DFT results

crystal, space group, theory, result
Hf3N, P6322, HSEsol, atomic volume 17.1 Å^3/atom
tetragonal B4P2AsSb, "P-4m2, tetragonal", PET-OMat-S (machine-learned potential), bulk modulus B_0 130 GPa